Relaxed structures from a DFT study of these cases:
- W on Ga's site with added H near the interface of amorphous Al2O3 on amorphous InGaZnO4
- W on Ga's site near the interface of amorphous Al2O3 on amorphous InGaZnO4

They can include metastable forms and reference structures, such as a clean host or a free molecule. Learned potentials proposed many of the starting structures, and made any amorphous part.

A periodic cell (Al52Ga19HIn20O158WZn20, charge +4), relaxed in r2SCAN:
271
Lattice="11 0 0 0 11 0 0 0 25.6374" pbc="T T T"
Ga 8.452 3.656 0.141
O 0.359 10.094 0.139
O 7.809 9.687 0.173
In 2.665 4.186 0.384
Zn 3.705 0.264 0.599
O 5.811 7.508 0.816
Zn 7.896 0.592 0.897
Ga 5.893 5.663 0.988
O 1.434 7.796 1.127
In 9.546 9.082 1.064
O 5.744 2.962 1.208
O 9.232 5.012 1.165
In 0.052 6.118 1.181
In 3.651 7.724 1.179
O 9.138 2.287 1.397
Zn 0.105 2.574 1.402
O 4.053 5.395 1.404
Zn 1.453 9.817 1.797
O 3.388 9.839 1.86
O 6.228 0.431 1.957
O 1.178 4.121 2.004
O 3.564 1.814 2.157
O 0.783 0.924 2.326
O 9.508 7.425 2.439
O 8.914 10.594 2.546
W 5.422 1.889 2.628
O 6.473 5.567 2.81
Zn 8.485 5.656 2.893
O 4.252 7.538 3.212
Zn 9.159 2.685 3.288
Zn 4.606 4.862 3.33
Ga 10.463 0.11 3.406
Ga 2.207 1.439 3.446
O 0.877 6.429 3.401
O 0.324 9.442 3.423
O 7.362 1.89 3.615
Ga 1.259 4.632 3.853
Ga 10.595 7.711 3.889
In 4.083 9.7 3.918
O 4.948 0.626 4.08
O 5.258 3.119 4.104
O 9.393 4.359 4.119
Zn 2.687 6.951 4.209
In 6.169 7.175 4.347
In 7.489 10.717 4.302
O 1.62 2.857 4.421
O 3.073 5.063 4.448
O 6.106 9.221 4.377
H 7.237 2.343 4.461
O 2.449 0.067 4.594
O 10.049 1.373 4.65
O 8.11 6.758 5.059
Zn 1.233 9.595 5.246
O 2.848 8.522 5.26
Ga 5.226 1.69 5.553
Zn 0.087 2.796 5.716
O 10.799 7.969 5.668
O 8.918 10.007 5.662
O 0.727 4.857 5.79
O 6.804 0.942 6.027
In 8.793 4.897 6.022
O 5.092 6.634 6.081
In 2.685 3.976 6.299
O 3.857 2.155 6.545
In 8.802 8.147 6.728
Zn 0.429 6.471 6.843
In 9.81 0.496 6.871
O 0.8 10.609 6.866
Zn 2.465 0.794 6.995
O 9.6 2.692 7.045
In 3.964 8.111 7.005
O 1.364 2.548 7.233
O 4.291 10.234 7.235
O 7.308 4.359 7.37
Zn 5.637 5.378 7.447
O 9.534 6.194 7.502
O 1.8 7.592 7.697
O 3.986 4.395 7.848
O 7.047 8.668 7.798
In 6.438 10.71 7.753
Ga 0.848 9.187 8.076
O 8.381 0.386 8.38
Ga 4.258 2.645 8.53
In 7.912 2.571 8.466
O 10.109 8.827 8.492
O 5.937 1.85 8.562
In 0.116 3.124 8.852
O 3.243 1.058 8.963
Zn 8.279 5.522 9.027
O 4.253 8.23 9.082
Ga 3.892 10.162 9.162
O 10.866 1.054 9.267
O 6.056 5.945 9.313
O 1.998 9.709 9.427
O 9.245 3.873 9.595
Zn 2.284 7.533 9.674
In 6.34 8.115 9.727
O 5.675 10.372 9.813
Zn 1.582 0.557 9.973
O 1.594 3.963 10.009
Ga 9.952 7.9 10.131
O 8.279 7.088 10.246
O 4.433 3.389 10.331
In 9.334 0.22 10.421
O 0.482 6.96 10.428
Zn 5.967 1.294 10.526
Ga 4.767 5.229 10.452
O 7.867 1.731 10.591
O 3.263 6.345 10.786
Ga 2.783 3.064 11.194
O 9.733 9.373 11.262
O 2.089 1.43 11.572
In 9.055 3.022 11.723
In 1.137 5.359 11.657
O 3.423 9.326 11.801
Ga 4.245 7.49 12.005
O 5.932 8.448 11.972
O 5.449 5.899 12.081
Zn 7.535 6.397 12.059
O 5.153 1.22 12.233
O 10.054 1.019 12.341
O 10.901 3.668 12.275
Zn 4.987 10.321 12.414
O 8.098 4.666 12.478
O 2.768 4.231 12.58
Ga 0.83 1.257 12.883
Ga 9.811 8.997 13.083
O 8.324 7.825 13.259
Ga 2.269 9.113 13.254
O 0.529 8.291 13.392
Zn 4.307 4.87 13.483
O 3.222 7.349 13.494
Ga 5.947 2.023 13.644
O 7.818 2.21 13.682
O 0.479 5.632 13.653
Ga 6.708 8.49 13.817
O 1.484 10.772 13.765
O 5.855 3.819 14.026
Al 10.979 4.003 14.089
Al 7.697 4.113 14.103
O 6.254 10.242 14.059
O 0.646 2.335 14.34
O 9.516 10.069 14.541
Al 0.607 7.017 14.646
In 9.329 1.184 14.805
O 9.36 3.796 14.894
O 3.072 9.283 15.046
O 7.439 5.642 15.062
O 5.712 7.664 15.23
O 5.336 1.494 15.345
O 4.112 5.737 15.337
Al 3.611 7.558 15.305
Al 1.888 10.503 15.508
O 10.185 7.321 15.619
O 3.03 3.417 15.724
O 1.949 6.808 15.724
Al 6.199 10.989 15.669
Al 5.804 5.781 15.852
Al 1.353 2.53 16.044
O 0.647 4.268 15.98
Al 2.432 5.075 16.035
Al 9.805 9.071 16.024
Al 8.626 6.567 16.061
O 7.846 0.39 16.215
O 2.208 1.021 16.247
Al 4.595 2.834 16.327
O 8.155 8.343 16.307
O 0.455 9.745 16.314
O 10.5 1.919 16.577
Al 9.778 3.628 16.713
O 5.726 4.178 16.778
O 5.529 9.821 16.796
Al 6.503 8.293 16.933
O 8.937 5.222 17.217
O 8.059 2.896 17.283
O 3.947 7.729 17.26
O 6.663 6.466 17.383
Al 7.257 4.415 17.644
O 2.732 10.241 17.722
Al 7.914 1.227 17.773
O 4.28 1.994 17.838
O 2.504 5.249 17.805
Al 4.177 9.373 17.826
O 1.542 2.619 18.035
Al 0.987 9.647 18.012
Al 2.646 1.106 18.074
Al 2.716 6.922 18.281
O 10.346 3.583 18.53
O 1.379 8.022 18.531
O 10.192 9.159 18.52
O 6.485 0.62 18.624
Al 10.884 1.837 18.6
Al 1.181 4.346 18.648
O 6.758 8.581 18.711
O 0.848 0.243 18.828
O 9.312 0.896 18.797
O 0.162 5.801 18.961
Al 9.477 5.12 19.23
Al 7.234 6.876 19.154
O 8.973 6.91 19.343
Al 10.723 7.513 19.264
Al 5.098 1.623 19.376
O 7.468 4.842 19.358
O 4.567 9.434 19.627
Al 9.517 10.361 19.63
Al 6.411 10.069 19.744
O 3.358 0.98 19.841
O 3.463 6.822 19.896
O 1.987 4.269 20.301
O 5.9 2.96 20.373
O 5.973 6.51 20.373
O 0.526 1.928 20.519
O 8.029 10.199 20.487
Al 1.02 0.235 20.668
Al 4.834 7.856 20.71
O 5.61 0.484 20.849
Al 6.153 4.761 20.786
Al 3.823 10.599 20.888
O 9.76 4.758 20.967
Al 2.972 5.562 21.023
O 0.145 7.577 20.994
O 2.139 9.873 20.969
O 10.504 10.434 21.074
Al 1.401 3.068 21.448
O 6.16 8.893 21.482
Al 6.525 1.848 21.663
O 4.4 4.721 21.691
Al 0.064 5.85 21.787
Al 1.723 8.184 21.779
O 8.194 2.384 22.144
O 1.832 6.314 22.129
O 3.652 8.149 22.065
Al 7.622 9.607 22.081
Al 8.839 4.192 22.368
O 7.175 4.926 22.354
O 2.775 2.456 22.473
O 0.553 4.044 22.596
O 3.973 10.911 22.702
Al 10.561 10.102 22.794
O 0.999 0.445 22.899
Al 4.163 3.467 22.903
O 9.063 8.995 22.913
O 7.114 0.137 23.023
O 5.624 2.483 23.086
O 9.868 5.998 23.112
Al 2.654 0.872 23.304
O 0.79 8.819 23.282
Al 8.404 1.387 23.612
Al 4.238 7.914 23.689
Al 5.443 10.819 23.692
Al 6.645 5.802 23.805
Al 9.33 7.466 23.805
O 5.054 6.41 23.928
O 9.815 0.404 23.991
O 9.325 3.667 24.102
Al 0.09 3.964 24.241
O 5.479 9.145 24.236
O 7.646 7.201 24.343
Al 0.515 0.701 24.732
O 4.093 3.509 24.707
O 2.94 8.197 24.844
O 2.332 0.689 25.006
Al 5.69 2.532 24.969
Al 1.116 8.449 25.014
O 5.128 0.827 25.089
O 7.505 2.021 25.058
O 0.482 2.462 25.148
O 1.022 5.151 25.176
O 6.787 4.688 25.277
O 10.349 7.697 25.266
Al 6.715 8.434 25.269

A periodic cell (Al52Ga19HIn20O158WZn20, charge +4), relaxed in r2SCAN:
271
Lattice="11 0 0 0 11 0 0 0 25.6374" pbc="T T T"
Ga 8.426 3.621 0.085
O 0.412 10.139 0.145
O 7.769 9.647 0.183
In 2.648 3.951 0.453
Zn 3.699 0.332 0.617
O 5.808 7.421 0.763
Zn 7.729 0.546 0.955
O 9.353 4.988 1.037
Ga 5.878 5.582 1.005
In 3.656 7.634 1.116
O 1.485 7.825 1.142
In 9.544 9.127 1.068
O 5.8 2.882 1.179
In 0.152 6.141 1.186
Zn 10.864 2.792 1.379
O 4.045 5.31 1.419
O 8.953 2.355 1.456
Zn 1.458 9.796 1.817
O 3.382 9.816 1.784
O 5.851 0.251 1.87
O 3.494 2.042 2.012
O 1.115 4.17 2.083
O 0.673 1.093 2.202
O 9.508 7.425 2.429
O 8.876 10.627 2.503
W 5.491 1.846 2.625
Zn 8.54 5.612 2.721
O 6.535 5.548 2.803
Ga 2.11 1.713 3.192
O 4.34 7.497 3.16
Ga 10.442 0.239 3.293
Zn 4.535 4.853 3.338
Zn 8.828 2.703 3.401
O 0.901 6.538 3.441
O 0.267 9.535 3.399
O 7.166 1.719 3.479
In 4.362 9.641 3.64
Ga 1.195 4.731 3.913
Ga 10.551 7.768 3.894
O 4.666 0.677 4.09
O 5.143 3.138 4.09
O 9.345 4.392 4.077
Zn 2.731 7.064 4.21
In 6.285 7.17 4.309
O 6.308 9.245 4.26
O 2.184 0.249 4.364
O 1.602 2.934 4.442
In 7.653 10.803 4.431
O 3.027 5.167 4.507
O 9.915 1.409 4.583
H 3.017 0.428 4.827
O 8.202 6.87 5.113
O 2.997 8.742 5.123
Zn 1.243 9.603 5.202
Ga 5.277 1.796 5.48
Zn 0.038 2.733 5.672
O 10.873 8.037 5.662
O 0.628 4.861 5.809
O 9.009 10.057 5.807
O 6.752 0.92 6.043
In 8.845 4.986 5.988
O 5.167 6.712 6.052
In 2.682 3.941 6.259
O 3.875 2.118 6.548
Zn 0.461 6.506 6.818
In 8.827 8.189 6.785
In 4.032 8.206 6.94
O 0.923 10.618 6.863
In 9.917 0.461 7.082
O 9.639 2.625 7.095
Zn 2.47 0.856 7.232
O 1.355 2.559 7.22
O 4.257 10.291 7.313
O 7.369 4.416 7.354
Zn 5.662 5.42 7.421
O 9.581 6.246 7.522
O 1.884 7.617 7.623
O 4.015 4.41 7.787
O 7.042 8.712 7.817
In 6.412 10.757 7.79
Ga 0.926 9.184 8.059
O 8.356 0.383 8.455
In 7.928 2.601 8.454
Ga 4.29 2.684 8.512
O 10.178 8.873 8.492
O 5.96 1.886 8.573
In 0.126 3.136 8.844
Zn 8.309 5.542 9.011
O 3.267 1.116 9.068
O 4.277 8.225 9.059
O 10.874 1.023 9.238
Ga 3.9 10.144 9.239
O 6.082 5.951 9.307
O 2.017 9.715 9.452
O 9.269 3.892 9.595
Zn 2.341 7.476 9.608
In 6.358 8.12 9.729
O 5.672 10.398 9.865
Zn 1.569 0.535 10.032
O 1.614 3.947 10.006
Ga 10.001 7.912 10.119
O 8.319 7.107 10.236
O 4.459 3.409 10.321
In 9.311 0.236 10.45
O 0.526 6.949 10.383
Zn 5.965 1.353 10.54
Ga 4.808 5.238 10.462
O 7.866 1.777 10.61
O 3.292 6.341 10.785
Ga 2.811 3.047 11.183
O 9.768 9.38 11.255
O 2.091 1.431 11.602
In 9.073 3.046 11.724
In 1.165 5.353 11.651
O 3.442 9.339 11.803
Ga 4.26 7.498 12.005
O 5.948 8.453 11.97
O 5.475 5.91 12.089
Zn 7.566 6.41 12.053
O 5.152 1.24 12.247
O 10.068 1.028 12.324
O 10.919 3.673 12.28
Zn 5.022 10.333 12.395
O 8.114 4.68 12.49
O 2.793 4.222 12.566
Ga 0.833 1.249 12.909
Ga 9.825 9.001 13.071
O 8.335 7.837 13.255
Ga 2.285 9.121 13.26
O 0.541 8.288 13.382
Zn 4.319 4.872 13.482
O 3.236 7.353 13.492
O 0.509 5.625 13.649
Ga 5.954 2.027 13.661
O 7.826 2.212 13.696
Ga 6.714 8.486 13.822
O 1.479 10.762 13.792
O 5.865 3.825 14.032
Al 10.984 4.004 14.097
Al 7.705 4.116 14.108
O 6.262 10.24 14.064
O 0.628 2.327 14.358
O 9.521 10.08 14.524
Al 0.617 7.015 14.635
In 9.326 1.196 14.832
O 9.365 3.8 14.903
O 7.443 5.639 15.069
O 3.068 9.272 15.056
O 5.72 7.656 15.234
O 4.114 5.727 15.339
Al 3.615 7.549 15.308
O 5.342 1.491 15.357
Al 1.88 10.48 15.543
O 10.182 7.312 15.592
O 3.026 3.408 15.734
O 1.951 6.801 15.72
Al 6.201 10.982 15.678
Al 5.807 5.766 15.859
O 0.643 4.264 15.983
Al 2.424 5.067 16.036
Al 9.798 9.062 15.984
Al 1.346 2.524 16.061
Al 8.633 6.555 16.067
O 7.85 0.376 16.229
O 2.191 1.01 16.26
Al 4.589 2.823 16.342
O 8.163 8.335 16.313
O 0.43 9.728 16.342
O 10.497 1.921 16.598
Al 9.781 3.63 16.73
O 5.727 4.165 16.791
O 5.527 9.81 16.798
Al 6.506 8.282 16.937
O 8.947 5.219 17.224
O 8.063 2.882 17.286
O 3.947 7.716 17.252
O 6.671 6.45 17.39
Al 7.268 4.403 17.649
O 2.71 10.21 17.71
Al 7.914 1.214 17.79
O 4.265 1.965 17.84
O 2.477 5.243 17.804
Al 4.17 9.362 17.823
O 1.533 2.612 18.043
Al 0.965 9.622 18.047
Al 2.623 1.082 18.086
Al 2.719 6.91 18.278
O 1.37 7.988 18.549
O 6.485 0.596 18.637
Al 10.882 1.831 18.621
O 10.336 3.579 18.565
O 10.209 9.146 18.606
Al 1.188 4.33 18.682
O 6.764 8.564 18.712
O 0.851 0.239 18.843
O 9.311 0.89 18.819
O 0.171 5.768 19.085
Al 7.242 6.864 19.158
Al 9.472 5.099 19.303
Al 10.723 7.497 19.326
Al 5.082 1.584 19.372
O 7.488 4.803 19.369
O 8.975 6.887 19.369
O 4.561 9.408 19.619
Al 9.522 10.366 19.673
O 3.347 0.942 19.842
Al 6.412 10.036 19.762
O 3.501 6.789 19.867
O 2.041 4.222 20.293
O 5.901 2.918 20.352
O 5.988 6.476 20.368
O 0.531 1.933 20.532
O 8.029 10.178 20.506
Al 1.019 0.237 20.693
Al 4.845 7.826 20.691
Al 6.142 4.726 20.776
O 5.586 0.435 20.855
Al 3.8 10.552 20.896
Al 3.005 5.535 20.995
O 2.113 9.848 20.962
O 9.707 4.78 21.077
O 0.121 7.563 21.058
O 10.498 10.461 21.121
Al 1.443 3.048 21.463
O 6.179 8.848 21.456
Al 6.485 1.794 21.643
O 4.423 4.694 21.67
Al 0.12 5.815 21.827
Al 1.725 8.173 21.795
O 3.669 8.154 22.037
O 8.18 2.235 22.109
O 1.887 6.314 22.09
Al 7.646 9.531 22.086
Al 8.748 3.965 22.305
O 7.172 4.843 22.338
O 2.822 2.437 22.457
O 0.623 4.056 22.586
O 3.944 10.865 22.71
Al 10.593 10.11 22.837
O 1.015 0.467 22.927
Al 4.181 3.47 22.913
O 9.101 8.953 22.929
O 7.102 0.033 23.034
O 5.639 2.467 23.062
Al 2.672 0.886 23.331
O 0.821 8.831 23.298
O 10.222 6.005 23.36
Al 8.363 1.256 23.614
Al 4.248 7.853 23.654
Al 5.426 10.734 23.677
Al 6.682 5.748 23.793
O 5.094 6.364 23.858
Al 9.423 7.444 23.852
O 9.826 0.385 24.018
O 9.27 3.701 24.026
Al 0.022 4.234 24.197
O 5.494 9.066 24.21
O 7.71 7.139 24.315
O 4.126 3.487 24.708
Al 0.507 0.823 24.765
O 2.953 8.152 24.808
Al 5.683 2.475 24.941
O 5.104 0.785 25.026
O 2.324 0.855 25.039
O 7.493 1.946 25.026
Al 1.146 8.487 25.027
O 0.387 2.605 25.151
O 1.159 5.166 25.23
Al 6.734 8.359 25.241
O 6.797 4.654 25.279
O 10.384 7.76 25.328

A periodic cell (Al52Ga19HIn20O158WZn20, charge +4), relaxed in r2SCAN:
271
Lattice="11 0 0 0 11 0 0 0 25.6374" pbc="T T T"
Ga 8.307 3.592 0.068
O 7.622 9.593 0.185
O 0.345 10.159 0.164
In 2.485 3.831 0.428
Zn 3.628 0.372 0.664
O 5.695 7.369 0.732
Zn 7.254 0.417 0.901
O 9.316 5.007 0.878
Ga 5.739 5.525 0.972
In 3.533 7.553 1.019
O 1.401 7.827 1.109
In 9.438 9.175 1.066
In 0.066 6.192 1.187
O 5.674 2.859 1.288
O 3.894 5.292 1.307
Zn 10.638 2.948 1.383
O 8.766 2.473 1.525
O 3.263 9.742 1.678
O 3.28 2.013 1.941
Zn 1.351 9.726 1.868
O 5.582 0.295 2.033
O 0.407 1.228 2.125
O 0.994 4.205 2.132
O 9.319 7.448 2.351
Zn 8.445 5.58 2.519
O 8.65 10.728 2.453
W 5.269 1.996 2.825
O 6.45 5.566 2.753
Ga 1.861 1.809 3.086
O 4.156 7.379 3.091
Ga 10.271 0.285 3.207
Zn 4.25 5.187 3.27
O 10.997 9.543 3.304
Zn 8.619 2.701 3.449
O 0.661 6.619 3.404
In 4.399 9.586 3.39
O 6.887 1.852 3.672
Ga 1.049 4.823 3.926
O 4.574 3.316 3.965
O 9.019 4.44 3.977
Ga 10.192 7.743 3.982
O 1.938 0.259 4.139
Zn 2.435 7.259 4.085
O 6.272 9.155 4.112
O 4.44 0.588 4.196
In 6.446 7.12 4.246
In 7.56 10.755 4.335
H 2.867 0.352 4.448
O 1.59 3.001 4.45
O 9.815 1.412 4.59
O 2.789 5.375 4.601
O 8.484 7.056 4.998
O 3.014 8.85 5.039
Zn 1.18 9.654 5.077
O 0.166 4.957 5.621
O 10.988 8.107 5.648
O 8.981 9.964 5.66
Zn 0.135 2.923 5.762
In 3.167 3.714 5.878
In 8.989 5.067 5.932
Ga 4.928 0.631 5.956
O 5.362 6.677 5.982
O 6.741 0.619 6.065
O 3.829 1.865 6.635
In 9.886 0.527 6.681
Zn 0.562 6.498 6.758
In 4.057 8.1 6.77
O 0.908 10.7 6.803
In 9.009 8.218 6.854
O 9.77 2.617 7.107
O 4.59 10.19 7.119
O 1.51 2.945 7.213
O 7.577 4.477 7.377
Zn 5.834 5.397 7.404
Zn 2.134 1.114 7.459
O 4.287 4.256 7.548
O 9.698 6.307 7.55
O 1.952 7.623 7.551
O 7.26 8.603 7.919
In 6.794 10.627 7.918
Ga 0.996 9.229 7.968
O 8.673 0.403 8.372
Ga 4.447 2.619 8.453
In 8.066 2.622 8.451
O 10.299 8.9 8.54
O 6.125 1.814 8.561
In 0.255 3.189 8.902
O 4.374 8.234 8.871
O 3.407 1.022 9.047
Zn 8.472 5.553 8.999
Ga 4.054 10.144 9.033
O 0.251 1.097 9.322
O 6.139 5.932 9.307
O 2.166 9.686 9.331
O 9.384 3.886 9.622
Zn 2.422 7.514 9.558
In 6.403 8.04 9.758
O 5.785 10.331 9.806
O 1.717 4.008 10.065
Ga 10.094 7.896 10.135
Zn 1.841 0.398 10.22
O 4.516 3.415 10.241
In 9.615 0.243 10.348
O 8.42 7.064 10.275
O 0.634 6.959 10.401
Zn 6.139 1.266 10.53
O 8.035 1.692 10.541
Ga 4.883 5.232 10.476
O 3.409 6.4 10.728
Ga 2.907 3.077 11.186
O 9.847 9.377 11.248
O 2.259 1.456 11.707
In 9.144 2.985 11.739
In 1.216 5.366 11.689
O 3.42 9.351 11.828
Ga 4.281 7.502 12.018
O 5.941 8.47 11.959
O 5.541 5.912 12.104
Zn 7.66 6.372 12.069
O 5.256 1.221 12.197
O 10.181 1.012 12.281
O 10.976 3.665 12.304
Zn 4.995 10.337 12.411
O 8.158 4.623 12.481
O 2.885 4.272 12.552
Ga 0.907 1.272 12.932
Ga 9.838 9.019 13.062
O 8.344 7.848 13.243
Ga 2.281 9.107 13.288
O 0.538 8.281 13.415
Zn 4.393 4.887 13.497
O 3.246 7.337 13.493
Ga 6.002 1.993 13.654
O 7.878 2.172 13.687
O 0.525 5.618 13.676
Ga 6.715 8.477 13.811
O 1.489 10.757 13.819
O 5.907 3.789 14.019
Al 10.991 3.999 14.12
Al 7.73 4.098 14.106
O 6.244 10.225 14.067
O 0.618 2.316 14.389
O 9.511 10.074 14.526
Al 0.606 7.008 14.666
In 9.345 1.175 14.873
O 9.368 3.796 14.919
O 7.443 5.633 15.055
O 3.061 9.25 15.076
O 5.713 7.647 15.228
O 5.339 1.478 15.341
O 4.118 5.711 15.347
Al 3.618 7.531 15.315
O 10.166 7.295 15.617
Al 1.878 10.462 15.577
O 3.016 3.395 15.74
O 1.953 6.789 15.735
Al 6.186 10.964 15.681
Al 5.811 5.754 15.861
O 0.636 4.256 16.006
Al 2.422 5.053 16.047
Al 9.778 9.049 15.986
Al 1.337 2.518 16.087
Al 8.61 6.543 16.087
O 7.834 0.352 16.24
O 2.178 1.004 16.274
Al 4.578 2.8 16.338
O 8.143 8.329 16.315
O 0.406 9.719 16.354
O 10.484 1.909 16.618
Al 9.763 3.616 16.745
O 5.718 4.146 16.781
O 5.501 9.799 16.798
Al 6.484 8.274 16.937
O 8.915 5.195 17.233
O 8.045 2.854 17.288
O 3.934 7.698 17.262
O 6.66 6.441 17.381
Al 7.247 4.369 17.657
O 2.676 10.192 17.699
Al 7.885 1.19 17.802
O 4.248 1.947 17.837
O 2.461 5.227 17.815
Al 4.14 9.349 17.821
Al 2.598 1.071 18.099
O 1.511 2.604 18.059
Al 0.931 9.613 18.064
Al 2.69 6.899 18.279
O 6.454 0.576 18.645
Al 10.854 1.817 18.641
O 10.306 3.563 18.576
O 1.342 7.979 18.56
O 10.176 9.133 18.617
Al 1.154 4.325 18.682
O 6.726 8.546 18.714
O 9.283 0.87 18.827
O 0.826 0.23 18.859
O 0.125 5.762 19.05
Al 7.202 6.845 19.162
Al 9.437 5.087 19.305
Al 10.685 7.482 19.325
Al 5.05 1.561 19.376
O 7.448 4.779 19.372
O 8.933 6.872 19.372
O 4.516 9.394 19.614
Al 9.473 10.345 19.685
O 3.323 0.925 19.837
Al 6.367 10.015 19.768
O 3.458 6.766 19.872
O 1.963 4.231 20.314
O 5.853 2.892 20.363
O 5.939 6.451 20.359
O 0.473 1.929 20.539
O 7.979 10.166 20.515
Al 0.957 0.234 20.719
Al 4.799 7.809 20.678
Al 6.085 4.699 20.77
O 5.539 0.407 20.862
Al 3.755 10.536 20.907
Al 2.951 5.527 21.012
O 2.059 9.854 20.973
O 9.668 4.765 21.081
O 0.072 7.538 21.058
O 10.44 10.449 21.134
O 6.134 8.822 21.447
Al 1.366 3.052 21.483
Al 6.421 1.766 21.666
O 4.367 4.667 21.673
Al 1.662 8.177 21.799
Al 0.074 5.805 21.852
O 3.613 8.171 22.006
O 8.116 2.206 22.113
O 1.843 6.318 22.111
Al 7.581 9.528 22.096
Al 8.693 3.933 22.291
O 7.115 4.811 22.325
O 2.752 2.426 22.448
O 0.563 4.06 22.619
O 3.887 10.876 22.728
O 0.934 0.479 22.931
Al 4.116 3.441 22.92
O 9.028 8.952 22.945
Al 10.52 10.128 22.859
O 7.035 0.024 23.051
O 5.566 2.432 23.084
Al 2.591 0.88 23.328
O 0.745 8.846 23.286
O 10.155 5.993 23.378
Al 8.295 1.259 23.643
Al 4.167 7.841 23.621
Al 5.36 10.727 23.703
Al 6.601 5.71 23.768
O 5.024 6.355 23.822
Al 9.345 7.436 23.859
O 9.762 0.396 24.047
O 9.192 3.652 24.015
Al 10.924 4.276 24.22
O 5.411 9.043 24.19
O 7.633 7.089 24.303
O 4.035 3.442 24.716
O 2.848 8.124 24.744
Al 0.443 0.845 24.82
O 2.267 0.87 25.034
Al 5.597 2.476 24.985
Al 1.056 8.51 25.014
O 5.104 0.745 25.098
O 7.399 1.92 25.056
O 0.349 2.649 25.198
Al 6.629 8.291 25.213
O 6.662 4.585 25.252
O 1.082 5.182 25.253
O 10.293 7.805 25.317
